DFT results

TiMo3As4 (Pm, No. 6) by r²SCAN => CIELAB lightness 74, redness (a*) 3, color parameter b* 1, C* 3
TaNbVMo (Imm2) by r²SCAN => CIELAB lightness 80, redness (a*) 1, color parameter b* 1, C* 1
Y2HfAg (P4/mmm, No. 123) by r²SCAN => CIELAB lightness 81, redness (a*) 1, color parameter b* 11, C* 11
Pd7AgAs2 (I4/mmm, No. 139) by r²SCAN => CIELAB lightness 77, redness (a*) 2, color parameter b* 1, C* 2
Ni12Pt2Si7 (P-6, No. 174) by r²SCAN => CIELAB lightness 78, redness (a*) -1, color parameter b* 4, C* 4
Sc2RuRh (P4/mmm, No. 123) by r²SCAN => CIELAB lightness 70, redness (a*) 1, color parameter b* 4, C* 4
Zr4CuZn (P4/mmm, No. 123) by r²SCAN => CIELAB lightness 80, redness (a*) 2, color parameter b* -3, C* 3
Sr2Ir2Ge2B (C2/m, No. 12) by r²SCAN => CIELAB lightness 68, redness (a*) 1, color parameter b* 0.00, C* 1
TaVMo6 (Cmmm, No. 65) by r²SCAN => CIELAB lightness 81, redness (a*) 1, color parameter b* 0.00, C* 1
Ta2Rh2Pt (C2/m) by r²SCAN => CIELAB lightness 80, redness (a*) 0.00, color parameter b* 1, C* 1
La2AgIn (P4/mmm, No. 123) by r²SCAN => CIELAB lightness 80, redness (a*) 2, color parameter b* 1, C* 3
MgZr3O (Cmcm, No. 63) by r²SCAN => CIELAB lightness 79, redness (a*) 0.00, color parameter b* 1, C* 1
Ba2AgAuP2 (P-6m2, No. 187) by r²SCAN+rVV10 => CIELAB lightness 72, redness (a*) -7, color parameter b* 5, C* 9
Sr3IrGa (Pmmn, No. 59) by r²SCAN => CIELAB lightness 71, redness (a*) 4, color parameter b* 1, C* 5
Sn3SeS2 (Immm) by r²SCAN+rVV10 => CIELAB lightness 81, redness (a*) 1, color parameter b* -4, C* 4
Ca4IrGa3 (Pmm2, No. 25) by r²SCAN => CIELAB lightness 77, redness (a*) -2, color parameter b* 7, C* 7